Calculations on a neutral native N interstitial in In3Ga2N5 (Cm, monoclinic) (30-site supercell) with DFT-PBEsol (remark: doubtful: the moment doesn't fit the electron count, so bands are partly filled on this k-mesh) yield a calculated gap between filled and empty levels of 0.000 eV.

With vdW-DF2, we obtain for a P-for-Se substitution (next to 1 Cd and 3 Hg) in Cd2Hg2Se3Te (P3m1, trigonal) (1 of 12 replaced) a calculated gap between filled and empty levels of 0.000 eV.